We ran r2SCAN+rVV10 with HSE06 band edges on a vacancy on the In sublattice (V_{In}) in ordered AgInSe0.5S1.5 (space group C2) (at the chemical potential limit most favorable to the defect) (remark: further charges may be stable) and found that its formation energy with the Fermi level at midgap is 2.50 eV.